{"compound": "N₂TiZr", "space_group": "C2/m", "method": "DFT (PBEsol)", "formation energy per atom [eV/atom]": -1.91}